Simulation summary

| Formula | Symmetry | Theory | Result |
|---|---|---|---|
| K3NaU2Te6 (potassium sodium uranium telluride) | C2/m | r²SCAN+rVV10 | net magnetic moment 0.3 μB/atom |
| YFeSb2 (yttrium iron antimonide) | P4/nmm | r2SCAN | interband ε2 (0.5 eV) 34; interband ε2 (0.75 eV) 29; interband ε2 (1 eV) 22; interband ε2 (1.25 eV) 20; interband ε2 (1.5 eV) 17; interband ε2 (2 eV) 14 |
| Sr2Au5Ga2 | P4/mmm | r2SCAN | states at the Fermi level per eV per atom of its element (Sr 4d) 0.34; states at the Fermi level per eV per atom of its element (Au 5d) 0.061; states at the Fermi level per eV per atom of its element (Ga 4s) 0.066; states at the Fermi level per eV per atom of its element (Ga 4p) 0.43 |
| MgPd2Cu intermetallic | Fm-3m | r2SCAN | formation energy -0.5 eV/atom |
| CsPaV2O7 (cesium protactinium vanadium oxide) | P4/mmm | r2SCAN | volume 14 Å³/atom |
| Rb3Tl3CaCl8 (rubidium thallium calcium chloride) | R-3m | r²SCAN+rVV10 | mean Bader basin volume (Rb) 28.0 Å³; mean Bader basin volume (Tl) 32.8 Å³; mean Bader basin volume (Ca) 13.2 Å³; mean Bader basin volume (Cl) 35.1 Å³ |
| Sr4BiNTe | Cmcm | r²SCAN+rVV10 | mean electron effective mass 0.32 m_e |
| HoFe6Ga6 intermetallic | Immm | r2SCAN | volume 14 Å³/atom |
| AgMnV2O7 | C2 | r²SCAN+U | elastic constant (C11) 140 GPa; elastic constant (C12) 59.1 GPa; elastic constant (C13) 78.9 GPa; elastic constant (C22) 94.3 GPa; elastic constant (C23) 85.5 GPa; elastic constant (C33) 168 GPa |
| V12FeAl3 intermetallic | Pmmm | r2SCAN | log moment slope with log volume 6.32; hydrostatic bulk modulus 169 GPa |
| Ca2Pt3Ge2 | C2/m | r2SCAN | quadrupole coupling size (Ge) 13.4 MHz; highest NQR line (Ge) 2.15 MHz |
| α-CrTl4I6 | - | r²SCAN+U+rVV10 | mean Bader charge (Tl) 0.60 e; mean Bader charge (Cr) 1.13 e; mean Bader charge (I) -0.59 e |
| Zr4GaGe | I422 | r2SCAN | interband ε2 (3 eV) 14; interband ε2 (5 eV) 10 |
| ZrRb2Cl2F4 | C2/m | r2SCAN | electron density of states mass 8.8 m_e; effective density of conduction states at 300 K 6.6e+20 per cm³; distance to the next conduction band 0.02 eV; hole mass 8.6 m_e; hole density of states mass 14 m_e; effective density of valence states at 300 K 1.4e+21 per cm³ |
| SrAu6In4 intermetallic | P-6 | HSE06 | calculated band gap 0.0 eV |
| CaRuGa intermetallic | P4/nmm | r2SCAN | reflectance (450 nm) 41 %; reflectance (550 nm) 44 %; reflectance (633 nm) 42 %; reflectance (650 nm) 42 % |